Computed values

Br$_6$GeSn$_2$ (P$\bar{3}$1m)
functional: rev-vdW-DF2
bulk modulus B$_0$: 16 GPa